Calculated properties

compound, symmetry, system, method, remark, result
ordered Sn₀.₁₂₅Si₀.₈₇₅C, Cm, "(001)-plane biaxial strain: +1%, cell clamped out of plane", GGA-PBEsol, -, directionally averaged hole effective mass (harmonic mean) 0.648 m0; elastic strain energy 3.549 meV/atom; mean in-plane stress σ_∥ (positive = tensile) 5.190 GPa
AgTaO₃, Pm3̄m, (001)-plane biaxial strain: -2%, GGA-PBEsol, doubtful, directionally averaged hole effective mass (harmonic mean) 0.832 m0